First-principles data

Ba2Mg4Sn3Sb (P-4m2) by r²SCAN → mean Bader atomic volume of barium 30.2 Å3, mean Bader atomic volume of magnesium 8.4 Å3, mean Bader atomic volume of tin 52.3 Å3, mean Bader atomic volume of antimony 43.5 Å3
WPd5Ag2 (I4/mmm) by r²SCAN → Vzz at the W nucleus -3.57 ×10²¹ V/m², asymmetry parameter of the electric field gradient at W 0.00, Vzz at the Ag nucleus -1.45 ×10²¹ V/m², asymmetry parameter of the electric field gradient at Ag 0.00
Rb2SnF8 (C2/m) by r²SCAN → 2p orbital population per F atom (occupied states) 5.5, fluorine 2p band centre (filled states only, valence band top at zero) -1.25 eV
SrPd2Au (R-3m) by r²SCAN (remark: metallic, and in good metals electrons carry most of the heat) → B/G 2.70, vl 3.84 km/s, shear sound velocity 1.91 km/s, Debye-averaged speed of sound 2.15 km/s, Debye characteristic temperature 235 K, minimum lattice thermal conductivity 0.58 W m-1 K-1
Cs2Mn3Se4 (Ibam) by r²SCAN → Weiss temperature -1300 K
Sr4Mg3In (P4/mmm) by r²SCAN → wavelength of the dip in R(λ) 670 nm, reflectance at the dip 55 %
Sc2AlB2 (Cmmm) by r²SCAN → CIELAB lightness 73, a* value -1, CIE 1976 b* coordinate -1, chroma (C*ab) 2
NiPdV2O8 (P-3m1) by r2SCAN+U → 2p orbital population per O atom (occupied states) 4.8, oxygen 2p band centre (filled states only, valence band top at zero) -2.73 eV
Mg14CoVO16 (Pmmm) by r2SCAN+U → net magnetization 0.00 μ_B/atom
Sr4CrN4 (Pnma) by r²SCAN → conduction-band density-of-states effective mass 4.5 m_e, 300 K effective density of conduction-band states NC 2.4e+20 per cm³, energy separation between the two lowest conduction bands 0.00 eV, hole effective mass 1.5 m_e, hole DOS mass mdh 3.4 m_e, effective density of states in the valence band at 300 K 1.6e+20 per cm³
Ni14PdPt (Amm2) by r²SCAN → volume per atom 11.3 Å3/atom
Cr6RuIr5 (Immm) by r²SCAN → mean Bader atomic volume of chromium 9.7 Å3, mean Bader atomic volume of ruthenium 15.8 Å3, mean Bader atomic volume of iridium 17.9 Å3
Y3Zr7Ir4 (C2/m) by r²SCAN → CIELAB lightness 75, a* value 2, CIE 1976 b* coordinate 5, chroma (C*ab) 6
Np2Tc3Ge4 (P21/c) by r²SCAN → (ρλ)_max (worst transport axis) 46.3 ×10⁻¹⁶ Ω m², current spin polarisation P 12 %
La3Ni2Zn (P21/c) by r²SCAN → mean Bader atomic volume of lanthanum 24.8 Å3, mean Bader atomic volume of nickel 22.7 Å3, mean Bader atomic volume of zinc 18.5 Å3
V4WFe5 (P4/mmm) by r²SCAN → volume per atom 12.9 Å3/atom
Tl2Sb2OF10 (P2/c) by r²SCAN → ΔHf -2.37 eV atom⁻¹
La2CoGe (P21/m) by r²SCAN → net magnetization 0.00 μ_B/atom
Y4Ir3 (R-3m), Ir-193 Moessbauer spectrometry by r²SCAN → site-averaged isomer shift δIS (rel. to Ir metal) 1.92 mm/s
YAg3Al2 (Cmcm) by r²SCAN → average partial charge on yttrium by Bader partitioning 1.69 e, average partial charge on silver by Bader partitioning -1.24 e, average partial charge on aluminum by Bader partitioning 1.02 e
Zn2InGa9 (P6/mmm) by r²SCAN → average partial charge on zinc by Bader partitioning -0.05 e, average partial charge on indium by Bader partitioning 0.19 e, average partial charge on gallium by Bader partitioning -0.01 e
Mg17Al11Ge (Cm) by r²SCAN → elastic constant C44 36.0 GPa, elastic constant C55 21.6 GPa, elastic constant C66 22.2 GPa, elastic constant C15 -0.6 GPa, elastic constant C25 -0.3 GPa, elastic constant C35 -0.1 GPa
BaV8O16 (P-1) by r2SCAN+U → Weiss temperature 159 K
La5AgAl4 (P4/mmm) by r²SCAN → C_abs/V of a small sphere in water (400–700 nm) 15 μm²/μm³, C_abs/V of a small sphere in water (700–1350 nm) 3.5 μm²/μm³